[optB88-vdW] Ga2Al2BAs5 in R3m: m_h* (harmonic average over directions) = 0.127 m_e